Calculated properties

1. reconstruction of clean monoclinic HfO2(001) in which S was then put in place of O at 11.4 per nm², recoil ejection of HfS from the surface, collective outward-normal kick to HfS including bridging ligands, 2 Hf-O, 4 Hf-S and 2 S-Hf surface bonds, Hf 1.36 Å below the highest atom, 1.06 nm² cell, 0 K: HSE06 on r²SCAN geometries (remark: not checked against measurements) frozen-fragment dissociation energy for loss of neutral HfS 15.75 eV
2. W(110), with half a layer of O in threefold hollows (2×1), recoil ejection of O from the surface, kick 25° from the outward normal at a random open azimuth to the O atom, which has 3 O-W bonds to the surface and is outermost, 1.13 nm² cell at 0 K: r²SCAN (remark: this method missed its lab check on differences between elements' cohesive energies) unrelaxed binding energy of O (cost of removal as a neutral atom, all atoms fixed) 7.39 eV